DFT results

Within DFT-PBEsol, Pb3ZrHfSnO9 in Pm (+1% uniaxial strain along [100]) is found to have a harmonic mean of the directional hole effective masses of 0.762 m_0, a ΔE vs. the undeformed cell of 0.572 meV/atom and an axial stress under uniaxial loading (tensile positive) of 1.525 GPa.
In2GaAlP2As2 in Pm was studied in DFT-PBE, where its shortest As–neighbor distance in the first coordination shell equals 2.480 Å and its longest As bond length in the first coordination shell equals 2.669 Å.
AgTe in F4̄3m, no. 216 (on the lattice of AgSe) was studied in DFT-PBEsol (remark: without LO-TO splitting), where its highest-frequency Γ mode without LO–TO splitting equals 209 cm⁻¹.
In2PAs in R3m (+3% uniaxial strain along [11-20], other dimensions held) was studied in DFT-PBEsol, where its ΔE vs. the undeformed cell equals 7.516 meV/atom and its axial stress under uniaxial loading (tensile positive) equals 2.955 GPa.